First-principles data

* In on Hf's site near the interface of amorphous HfO2 on amorphous In2O3, 1.3 Å into the amorphous HfO2 from interface 1, at a site bonded to 6 O: DFT (r2SCAN) (remark: one site in one model; a metastable level in HSE06; involves a charge at which the stack's own anions bond to each other; not converged with the cell's size; the same calculation in HSE06 missed its lab check) (+1/0) charge transition level above the a-In$_2$O$_3$ VBM 1.00 eV